Computed values

process Al(acac)Cl_ad → AlCl_ad + acac_ad on NiAl(110) (mixed Al/Ni termination), acac: acetylacetonate
functional: RPBE//rev-vdW-DF2
E_TS − E_IS, with the adsorbed reactant as initial state: 1.82 eV

bond scission of adsorbed CH2CHC(O)CCHC that gives CHCHC(O)CCHC* and H* on molybdenum (110)
functional: r2SCAN+rVV10//rev-vdW-DF2
remark: the same calculation in rev-vdW-DF2 missed its lab check
E_TS − E_IS, with the adsorbed reactant as initial state: 0.52 eV

CCHCCO* dissociation into CCHC* and CO* on Ru(10-15)
functional: rev-vdW-DF2
remark: this method missed its lab check
E_TS − E_IS, with the adsorbed reactant as initial state: 0.40 eV

reaction Rh(acac)(CO)2* → Rh(CO)2* + acac* on Rh(111) precovered with 23.5 B per nm², 1.57 nm² cell, acac: acetylacetonate
functional: optB88-vdW//rev-vdW-DF2
remark: the same calculation in rev-vdW-DF2 missed its lab check on clean surfaces' barriers; the surface itself rearranges; the layer has a lower arrangement that the search missed; the saddle has no imaginary mode on a rigid slab; the search may have missed a lower arrangement of the layer
E_TS − E_IS, with the adsorbed reactant as initial state: 1.93 eV

the reaction CH3NCH2* → CH3NCH* + H* on Mo/N-terminated β-Mo2N(001)
functional: rev-vdW-DF2
remark: this method missed its lab check
E_TS − E_IS, with the adsorbed reactant as initial state: 0.37 eV
E_TS relative to the gas-phase reactant: -2.13 eV

the reaction MoO(OH)Cl2* → MoOCl2* + OH* on Si-terminated Mo3Si(110)
functional: rev-vdW-DF2
remark: this method missed its lab check
E_TS − E_IS, with the adsorbed reactant as initial state: 0.43 eV

reaction AlH2(acac)* → AlH(acac)* + H* on Al/Ir-terminated IrAl(110), acac: acetylacetonate
functional: optB88-vdW//rev-vdW-DF2
remark: the same calculation in rev-vdW-DF2 missed its lab check; a bond is so stretched that an adsorbate may be little more than its pieces
E_TS − E_IS, with the adsorbed reactant as initial state: 0.18 eV

the reaction acac* → CH3C(O)CHC(CH2)O* + H* on Al-terminated θ-CuAl2(001), acac: acetylacetonate
functional: rev-vdW-DF2
remark: this method missed its lab check; the surface itself rearranges
E_TS − E_IS, with the adsorbed reactant as initial state: 1.12 eV

W(CO)6* dissociation into W(CO)5* and CO* on W(110)
functional: optB88-vdW//rev-vdW-DF2
remark: the same calculation in rev-vdW-DF2 missed its lab check; the path may rise further; only an estimate, as no saddle converged
E_TS − E_IS, with the adsorbed reactant as initial state: 0.39 eV
E_TS relative to the gas-phase reactant: -0.11 eV

CHCCHCHC* → CHCCH* + CHC* on the N-terminated ε-TaN(10-11) surface
functional: optB88-vdW//rev-vdW-DF2
remark: the same calculation in rev-vdW-DF2 missed its lab check; the barrier may be far too high, as the path may not begin at the reactant's lowest pose
E_TS − E_IS, with the adsorbed reactant as initial state: 1.41 eV

bond scission of adsorbed HCN that gives CN* and H* on cobalt (0001)
functional: rev-vdW-DF2
remark: this method missed its lab check
E_TS − E_IS, with the adsorbed reactant as initial state: 0.93 eV
E_TS relative to the gas-phase reactant: -0.98 eV

the reaction AlH2Br* → AlHBr* + H* on Al-terminated Al3Ta(110)
functional: optB88-vdW//rev-vdW-DF2
remark: the same calculation in rev-vdW-DF2 missed its lab check; the top lies below the separated reactants or products
E_TS − E_IS, with the adsorbed reactant as initial state: 0.57 eV
E_TS relative to the gas-phase reactant: -1.56 eV

the reaction CH3CH2CH3* → CH3CH2CH2* + H* on Al-terminated γ-TiAl(110)
functional: r2SCAN+rVV10//rev-vdW-DF2
remark: the same calculation in rev-vdW-DF2 missed its lab check; the slab's lower magnetic state isn't used
E_TS − E_IS, with the adsorbed reactant as initial state: 1.52 eV
E_TS relative to the gas-phase reactant: 1.26 eV

surface step cyclo[CH(SiH)CHCHCHCH]* → (Cp)* + SiH* on the Ru/Si-terminated CsCl-type RuSi(110) surface
functional: rev-vdW-DF2
remark: this method missed its lab check; the saddle has no imaginary mode on a rigid slab
E_TS − E_IS, with the adsorbed reactant as initial state: 0.71 eV

CH3C(C)CH* dissociation to CH3CC* + CH* on TaSi2(10-12)-Si
functional: optB88-vdW//rev-vdW-DF2
remark: the same calculation in rev-vdW-DF2 missed its lab check
E_TS − E_IS, with the adsorbed reactant as initial state: 1.69 eV

*CH3CCHC(CH3)O → *CH3CCHCCH3 + *O on the Al/Rh-terminated RhAl(110) facet
functional: optB88-vdW//rev-vdW-DF2
remark: the same calculation in rev-vdW-DF2 missed its lab check
E_TS − E_IS, with the adsorbed reactant as initial state: 0.42 eV

H transfer from adsorbed SiH2I to the Si/Ti-terminated C54-TiSi2(131) surface (unit cell with a < b < c) to give SiHI* and H*
functional: rev-vdW-DF2
remark: this method missed its lab check; the barrier may be too low, as DFT didn't follow the whole path
E_TS − E_IS, with the adsorbed reactant as initial state: 0.56 eV

bond scission of adsorbed CH3CO that gives CH3C* and O* on iridium (211)
functional: r2SCAN+rVV10//rev-vdW-DF2
remark: the same calculation in rev-vdW-DF2 missed its lab check
E_TS − E_IS, with the adsorbed reactant as initial state: 1.19 eV

*TiCl3 → *TiCl2 + *Cl on the N/Ti-terminated TiN(100) facet
functional: r2SCAN+rVV10//rev-vdW-DF2
remark: the same calculation in rev-vdW-DF2 missed its lab check
E_TS − E_IS, with the adsorbed reactant as initial state: 0.97 eV

dissociation of adsorbed H2 to 2 adsorbed H atoms on the Si termination of PtSi(011) (cell with b < a < c)
functional: rev-vdW-DF2
remark: this method missed its lab check
E_TS − E_IS, with the adsorbed reactant as initial state: 0.43 eV
E_TS relative to the gas-phase reactant: 0.37 eV

CH2CHCH* dissociation to CHCHCH* + H* over the hexagonal MoSi2(10-11) surface with Si termination
functional: RPBE//rev-vdW-DF2
E_TS − E_IS, with the adsorbed reactant as initial state: 0.74 eV

*SiCl4 → *SiCl3 + *Cl on the Ni/Si-terminated NiSi(111) facet
functional: rev-vdW-DF2
remark: this method missed its lab check
E_TS − E_IS, with the adsorbed reactant as initial state: 0.52 eV
E_TS relative to the gas-phase reactant: 0.11 eV

formation of iPr-amd* and SiH3* from SiH3N(C(CH3)(NCH(CH3)2))(CH(CH3)2)* on the NiSi2(111) surface terminated by Si atoms, iPr-amd: N,N'-diisopropylacetamidinate
functional: RPBE//rev-vdW-DF2
remark: the reactant is unbound in this method, so this means little
E_TS − E_IS, with the adsorbed reactant as initial state: 0.83 eV

the reaction SiClCH2CHCH2* → CH2CHCH2* + SiCl* on Si-terminated CoSi2(111)
functional: rev-vdW-DF2
remark: this method missed its lab check
E_TS − E_IS, with the adsorbed reactant as initial state: 1.13 eV